compound & case & functional & remark & log10(rate/s⁻¹) per free site from the gas at 1 Torr, 700 °C & log10(rate/s⁻¹) per free site from the gas at 1 Torr, 900 °C & log10(rate/s⁻¹) per free site from the gas at 1 Torr, 1100 °C & log10 k (s⁻¹) for barrier crossing from the adsorbed state, 700 °C & log10 k (s⁻¹) for barrier crossing from the adsorbed state, 900 °C & log10 k (s⁻¹) for barrier crossing from the adsorbed state, 1100 °C \\
\hline
H/GaN(000-1) & reaction Ga(CH3)3(g) + H* → Ga(CH3)2* + CH4(g) (exchange with a surface group; the molecule's C atom bonds to the surface group's H atom, and the rest of the molecule stays on the surface) at a surface N atom, θ_H = 0.75 ML, cell area 1.05 nm² & transition-state theory on HSE06-D3(BJ)//r²SCAN+rVV10 & not checked against measurements & 2.0 & 1.7 & 1.6 & 6.5 & 7.8 & 8.7 \\